Computed values

Calculations on the gas-phase dissociative electron attachment e⁻ + HfMe2 → HfMe + CH3⁻ with B2GP-PLYP-D3(BJ)//ωB97X-D3(BJ) (remark: not checked against measurements; the spin-orbit correction may lower a closed shell slightly too much) yield a thermochemical reaction threshold ΔE(0 K) of 3.07 eV.